Computed values

Within optB86b-vdW, an antiparallel bilayer of GaSe-type InS on SnSe2 in AbC CbbC stacking (site letters run upward, cations lowercase and anions uppercase, layers constrained to equal in-plane lattice constants) (remark: not checked against measurements; sensitive to the choice of valence shells) is found to have an energy relative to AbC AccA stacking of 83.02 meV per unit cell and an interlayer spacing between the facing atomic planes of 3.692 Å.
The point defect W(Ga) in GaAs (charge 0, spin 1/2, about D2d symmetry, nucleus: W with 4 As at 2.45 Å, part of the defect and with the most spin) was studied in HSE (remark: the ground state is unsure), where its net spin on the atom (in its Voronoi cell) equals 0.826 electrons, its net s spin on the atom (in its PAW sphere) equals 0.060 electrons and its net d spin on the atom (in its PAW sphere) equals 0.655 electrons.
A surface Co atom (bonded to 9 Co, and to Cl of the adsorbate; level with the adsorbate-free surface's top heavy atom; one of 9 alike) beside the adsorbed product of the step MoCl3* → MoCl2* + Cl* (earlier: MoCl5 dissociates at its bond to Cl, then the fragment gives Cl to the face) on bare Co(0001) (coverage 1.19 per nm²) was studied in PBEsol ΔSCF on r2SCAN+rVV10 geometries (remark: its lab check passed, but had no case like this; the product may have lower forms; about the mean of a spin-split line), where its core-level Co 2p3/2 binding-energy shift (relative to the substrate's own line) equals -0.24 eV.
the reaction CH* → C* + H* on Si-terminated tetragonal WSi2(112) precovered with 4.8 F per nm² (periodic surface cell of 1.24 square nanometres) was studied in rev-vdW-DF2 (remark: the surface itself rearranges), where its C-H distance in the transition state (breaking bond) equals 1.85 Å, its magnitude of the transition state's imaginary frequency (rigid slab) equals 682 cm-1, its net Bader charge on the adsorbate in the transition state equals -2.04 e and its zero-point correction to the forward barrier equals -0.15 eV.
the TaSi2(10-12) slab with one H atom substituted at the Ta site 4.2 Å below its Si-terminated surface (H displaced to one side of the vacant site, energy includes forming the vacancy) was studied in r2SCAN+rVV10 on rescaled rev-vdW-DF2 geometries (remark: the same calculation in rev-vdW-DF2 missed its lab check on pure metals), where its substitution energy (H taken from gaseous ½ H2, Ta returned to solid Ta) equals 4.28 eV.
Within HSE06+D3(BJ), an O dangling bond (backed by two Hf) with F in place of the O near the interface of amorphous HfO2 on monolayer MoS2 (1.2 Å into the a-HfO2 from interface 1) (remark: one site in one model; not checked against measurements) is found to have a passivation reaction energy (negative if exothermic) exchanging atoms with F2 molecules and O2 molecules (Fermi level at mid-gap of monolayer MoS2) of -2.47 eV.
gaseous AlCl(OH)2 (name: chlorodihydroxoaluminium) was studied in binary-encounter-Bethe (BEB) theory on G0W0 levels//ωB97X-D3(BJ) (remark: this method missed its lab check), where its peak total electron-impact ionization cross section equals 9.65 Å².
The reaction Si-C + CH3OH → Si-OCH3 + H-C of one molecule with one Si-C bond in H-containing amorphous SiBCN (8 at.% H, simulated as Si28B24N54C8H10) (at one 1.82 Å bond picked for a low transition state, with the attacked Si bonded to 3 N and 1 C, and the leaving C to 1 B and 2 Si at angles of 106° and 133° to the bond, at the transition state) was studied in r2SCAN+rVV10 (remark: the glass is a bond-switching model; other bonds change too; the attacked bond doesn't fully break), where its Bader charge of the attacked Si equals 3.06 e, its Bader charge of the leaving C equals -2.44 e, its Bader charge of the molecule's O equals -1.22 e and its Bader charge of the transferred H equals 0.43 e.
An O atom (bonded to 3 In and 1 Ga; 3.11 Å from the defect) at interstitial H (charge -1; as a hydroxyl; nearest metals Ga at 2.3 Å, Ga at 2.4 Å, In at 2.8 Å, In at 3.0 Å and In at 3.1 Å) in amorphous In-Ga-O with In:Ga = 3:1 was studied in r²SCAN (remark: not checked against measurements; a learned potential made the glass; it may ionize in a larger cell; metals trap two of the electrons, and in HSE06 such forms are almost never as stable as charge +1; without the cell's charged background, about 0.2 eV higher per unit of positive charge; with the core hole its sign may differ), where its initial-state O 1s binding-energy shift (relative to its element's mean in the defect-free film) equals -0.13 eV and its initial-state O 1s binding-energy shift (relative to the same atom without the defect) equals 0.01 eV.
Oxygen vacancies in rutile GeO2 (direction-averaged, at a neutral defect density of 1e20 cm^-3) was studied in PBEsol (partly with r2SCAN force constants) + T-matrix and Boltzmann transport (remark: the same calculation in r2SCAN missed its lab check; a lower structure may have been missed; this charge state may not be the stable one), where its lattice thermal conductivity at 200 K equals 44.7 W/(m K), its lattice thermal conductivity at 400 K equals 23.4 W/(m K) and its lattice thermal conductivity at 600 K equals 16.1 W/(m K).
One Ne atom in amorphous ZnSnO3 network (at one cell's bottleneck, in a ring of 2 Sn, 4 Zn and 6 O atoms, centred 1.44 Å from the nearest atom of the undisturbed glass, closest contact Ne to O 2.18 Å) was studied in r2SCAN on r2SCAN+rVV10 geometries (remark: not checked against measurements; a learned potential made the glass; bonds of the glass change; the energy may include a settling of the glass), where its barrier to diffusion (highest point of the easiest path through the glass, relative to the lowest site) equals 2.31 eV.
Within ωB97M-V//r2SCAN+rVV10, the reaction OH* + phenol → OPh* + H2O (surface group's replacement) on hydroxylated β-Ga2O3 substrate, (010) face, OH site density 5.8 nm^-2 (terminal) and 5.8 nm^-2 (bridging) (1.37 nm² simulation cell) (remark: not checked against measurements) is found to have an adsorption energy before reaction (negative if bound) of -1.13 eV, a reaction energy (from the separated reactants to the separated products) of -0.25 eV, a reaction energy (from the separated reactants to the separated products, at the best site found) of -0.46 eV, a reaction energy (from the separated reactants to the adsorbed products, before desorption) of -0.70 eV and a desorption energy of the gaseous product of 0.45 eV.
Within RPBE//rev-vdW-DF2, Si2H6* + F* → SiH3SiH2* + HF* on Si-terminated Mo3Si(110) with a F precoverage of 14.8 per nm² (periodic surface cell of 1.35 square nanometres) (remark: the layer has a lower arrangement that the search missed; the barrier may be too high, as the path starts above the reactants' lowest state; the surface itself rearranges; the layer rearranges into a higher form than its reference, and a lower one may exist; may include a further rebuilding of the surface; the clean surface was searched harder than the layer; it binds differently on the clean surface) is found to have an energy of the transition state less that on the clean surface, both relative to the gas of 3.24 eV.
Within r²SCAN, an In atom (bonded to 5 O; 3.73 Å from the defect) at an O vacancy (charge +2; the missing O was bonded to 2 In, 1 Ga and 1 Zn; nearest metals In at 2.4 Å, In at 2.5 Å, Ga at 2.6 Å, Zn at 2.9 Å and Zn at 3.0 Å) in amorphous indium gallium zinc oxide with an atomic ratio of In:Ga:Zn = 3:2:1 (remark: not checked against measurements; a learned potential made the glass; without the cell's charged background, about 0.2 eV higher per unit of positive charge; with the core hole its sign may differ) is found to have an initial-state In 1s binding-energy shift (relative to its element's mean in the defect-free film) of 0.45 eV and an initial-state In 1s binding-energy shift (relative to the same atom without the defect) of 0.02 eV.
Within PBEsol on r2SCAN geometries, Ge_i in amorphous W4N (inserted into the largest voids, then relaxed, average over sites) (remark: not checked against measurements; a learned potential made the glass) is found to have a solution energy (against bulk Ge) of 0.32 eV.
Within rev-vdW-DF2//r2SCAN+rVV10, CO on 1 ML H-capped 4H-SiC(000-1) (one H atop each top C) (1.02 intact molecules per nm²) (remark: not checked against measurements) is found to have an adsorption energy (negative if bound) of -0.10 eV.
Within r2SCAN+rVV10, polar Pca2₁ HfO2 with cation-site fractions of 6.25% Y and 6.25% Nb ((001) epitaxial film, 0% biaxial strain, alloy modeled by one Hf28Y2Nb2O64 SQS) is found to have an effective coordination number of Hf of 6.8 and a mean bond length of Hf of 2.132 Å.
Within r2SCAN+rVV10, an MFM capacitor at V = 0 (film: Pca21 HfO2 (001), both electrodes: TiN (111) with Ti termination) (8 cation planes thick, rock-salt TiN strained to fit the film, abrupt single-domain model, polarization counted from cubic fluorite, with 1/2 O removed for each outermost cation at its top interface, polarized toward the top interface, planes counted from the interface that the polarization points away from) (remark: not checked against measurements) is found to have a density of states at the Fermi level in cation plane 7 of 0.11 per eV per cation and a density of states at the Fermi level in cation plane 8 of 0.49 per eV per cation.
Within HSE, the point defect Pd(Zn) in ordered ZnSe0.25S0.75 in P-43m (atomically ordered alloy) is found to have a distance from the Pd atom to its nearest neighbour, S (charge +1) of 2.36 Å, a displacement of the Pd atom from the lattice site (charge +1) of 0.04 Å, a distance from the Pd atom to its nearest neighbour, S (charge 0) of 2.37 Å, a displacement of the Pd atom from the lattice site (charge 0) of 0.24 Å, a distance from the Pd atom to its nearest neighbour, S (charge -1) of 2.34 Å and a displacement of the Pd atom from the lattice site (charge -1) of 0.41 Å.
Within r²SCAN, CuI in F-43m (in tension along [100], other stresses relaxed) (remark: past the first instability in r2SCAN) is found to have a strain energy (at 30% tensile strain) of 214.4 meV/atom, a strain energy (at 32.5% tensile strain) of 250.5 meV/atom, a strain energy (at 35% tensile strain) of 288.8 meV/atom, a strain energy (at 37.5% tensile strain) of 329.1 meV/atom, a strain energy (at 40% tensile strain) of 371.1 meV/atom and a strain energy (at 42.5% tensile strain) of 414.9 meV/atom.
an In vacancy near the interface of HfO2 on In-terminated InAs(001) (6.7 Å into the InAs from interface 2, the lower cation-terminated (001) face of InAs against HfO2, at a site bonded to 4 As) was studied in HSE (remark: one site in one model; the defect moves or rebonds away from this site; this method missed its lab check), where its isotropic In-115 hyperfine coupling of the atom with the most spin (charge state 0) equals 1947.9 MHz.
W_Ru at the RuAl(110)/α-quartz SiO2(0001) coincidence interface with O-terminated SiO2 (one solute atom per 1.26 nm², with SiO2 strained 1.1% and -1% to fit a 10:6 surface-cell match at 0° rotation) was studied in RPBE (remark: not checked against measurements; an idealized interface, with no sites tried inside the SiO2; the partner has distorted; the host has moments that may be an artifact; the interface was relaxed in a higher electronic state), where its segregation energy from a substitutional site in bulk RuAl (negative if bound) (most stable site) equals -2.35 eV.
Within PBEsol ΔSCF on r2SCAN+rVV10 geometries, a Br atom (in Br3Ti; bonded to Ti, and to Ru of the surface) of reacted TiBr4 (split into Br3Ti (on O and Ru) and Br (on Ru)) on Ru(0001) slab with an ordered (2×2) overlayer of O adatoms in threefold hcp positions (¼ monolayer) (coverage 0.99 × 10¹⁴ cm⁻²) (remark: not checked against measurements; other products may be lower) is found to have a core-level Br 3d5/2 binding-energy shift (relative to Br bonded to Ti in gaseous TiBr4, after adding the adsorbate-free surface's work function) of -1.70 eV.
Within r2SCAN on HSE06 geometries, Ca on Ga's site next to Cd on Ga's site in wurtzite GaN in P63mc (charge -1, spin 1/2, about Cs symmetry, nucleus: N with 3 Ga at 1.90 to 1.91 Å and 1 Cd at 2.16 Å, 3.34 Å from the atom with the most spin, mean of 2 alike) (remark: in a test radical the isotropic part was over 25% off the all-electron value) is found to have an isotropic ¹⁴N hyperfine coupling a of 3.40 MHz and an axial ¹⁴N hyperfine coupling b (A∥ = a + 2b) of 2.73 MHz.
An O atom (bonded to 4 In at 2.08 to 2.59 Å) in amorphous In-Zn-O with In:Zn = 5:1 (sample 5, generated by quenching, no defect introduced) was studied in HSE06 on r2SCAN geometries (remark: such values missed their lab check; a learned potential made the glass), where its quadrupole coupling C_Q of ¹⁷O equals 1.93 MHz.
Within r2SCAN-D4/SMD//B3LYP-D4, the aqueous cleavage of the Si-O bond of Si(OH)-O at a corner of the cube Si8O12, whose other corners bear H (a cluster model of SiO2) by HF with H3O⁺ (3 more waters included explicitly, 1 mol dm⁻³ etchant with its components already associated, proceeds associatively) (remark: this method missed its lab check; in ωB97M-V/SMD it lies below a neighboring minimum, so is no barrier from that side) is found to have a Gibbs energy of the second transition state relative to the separated reactants (Si-O breaks and H transfer, 25 °C) of 60.5 kJ/mol.
Within r2SCAN+rVV10, a shorted capacitor of polar (Pca21) Hf0.5Zr0.5O2 (001) between Ti-ended TiN(111) electrodes (8 cation planes thick, ordered alloy, rock-salt TiN strained to fit the film, abrupt single-domain model, polarization counted from cubic fluorite, with 1/2 O added and 1/2 H added for each outermost cation at its top interface, polarized away from the top interface, planes counted from the interface that the polarization points away from) (remark: not checked against measurements; the film became distorted at an interface) is found to have a mean cation Bader charge in cation plane 7 of 2.53 e and a mean cation Bader charge in cation plane 8 of 1.95 e.
F on O's site in amorphous InGaZnO4 (cooled at 270 K/ps) (mean over sites) was studied in HISS (remark: a learned potential made the glass; not checked against measurements; the sites that gave a value needn't be typical), where its Fermi level, counted upwards from the conduction band minimum, at which the ion takes two electrons and parts into a neutral O vacancy and a distant ion (charge +1) equals 0.27 eV.
the 16-formula-unit cell of α-PbO2-phase TiO2 containing 1 Sc and 1 P in place of Ti atoms (energetically preferred among sampled configurations, mechanically free, P1 structure) was studied in r2SCAN+rVV10 (remark: not checked against measurements; the α-PbO2-type cell's phonons weren't tested), where its shortest lattice constant equals 4.541 Å, its middle lattice constant equals 4.863 Å, its longest lattice constant equals 5.563 Å, its volume per formula unit equals 30.71 Å³ and its largest displacement from an ideal site equals 0.58 Å.
Within r2SCAN on HSE06 geometries, the point defect Y(Zr) in monoclinic ZrO2 in P2_1/c (q = +1, S = 1, approximate C1 symmetry) (remark: a lower, rearranged state exists) is found to have a net spin on all the O atoms of 2.08 electrons, a net spin on all the Y atoms of -0.01 electrons and a net spin on all the Zr atoms of -0.07 electrons.
Within r²SCAN, an In atom (bonded to 6 O; 3.87 Å from the defect) at interstitial H (charge -1; as H on metal; nearest metals In at 2.0 Å, In at 2.0 Å, Zn at 2.6 Å, Zn at 3.0 Å and Ga at 3.2 Å) in amorphous In-Ga-Zn oxide (In:Ga:Zn = 5:1:3) (remark: not checked against measurements; a learned potential made the glass; usually not the lowest form at this charge; without the cell's charged background, about 0.2 eV higher per unit of positive charge; with the core hole its sign may differ) is found to have an initial-state In 1s binding-energy shift (relative to its element's mean in the defect-free film) of 0.07 eV and an initial-state In 1s binding-energy shift (relative to the same atom without the defect) of -0.06 eV.
Within r2SCAN ΔSCF, a metal with a share of the trapped electrons at an O vacancy (charge 0) in amorphous indium gallium zinc oxide with an atomic ratio of In:Ga:Zn = 1:3:6 (remark: not checked against measurements; a learned potential made the glass; some sites may ionize in a larger cell; some sites include a lasting rearrangement of the glass) is found to have a core-level Ga 2p binding-energy shift (relative to its element's mean in the defect-free film, mean over 31 sites where that is Ga) of -0.33 eV, a core-level Ga 2p binding-energy shift (relative to its element's mean in the defect-free film, lowest of 31 sites where that is Ga) of -0.91 eV, a core-level Ga 2p binding-energy shift (relative to its element's mean in the defect-free film, highest of 31 sites where that is Ga) of 0.69 eV, a scatter (1σ) of the core-level Ga 2p binding-energy shift (over 31 sites where that is Ga) of 0.34 eV, a core-level Zn 2p binding-energy shift (relative to its element's mean in the defect-free film, mean over 24 sites where that is Zn) of 0.07 eV and a core-level Zn 2p binding-energy shift (relative to its element's mean in the defect-free film, lowest of 24 sites where that is Zn) of -0.51 eV.